Simulation summary

Within ωB97X-D3(BJ), gaseous CF3CF=CH2⁺ (doublet, cation of: 2,3,3,3-tetrafluoropropene) is found to have a lowest Hirshfeld spin population on one C atom that bears no H of 0.01, a highest Hirshfeld spin population on one C atom that bears no H of 0.30, a lowest Hirshfeld spin population on one F atom of 0.01 and a highest Hirshfeld spin population on one F atom of 0.12.
Within ωB97X-D3(BJ), gaseous CF3CF=CH2⁻ (doublet, anion of: 2,3,3,3-tetrafluoropropene) (remark: the ion is at best metastable) is found to have a lowest Hirshfeld spin population on one C atom that bears no H of 0.08, a highest Hirshfeld spin population on one C atom that bears no H of 0.33, a lowest Hirshfeld spin population on one F atom of 0.00 and a highest Hirshfeld spin population on one F atom of 0.05.
gaseous PhCF3⁺ (doublet, cation of: trifluoromethylbenzene) was studied in ωB97X-D3(BJ), where its lowest Hirshfeld spin population on one C atom that bears no H equals 0.00, its highest Hirshfeld spin population on one C atom that bears no H equals 0.04, its lowest Hirshfeld spin population on one CH group equals 0.04 and its highest Hirshfeld spin population on one CH group equals 0.37.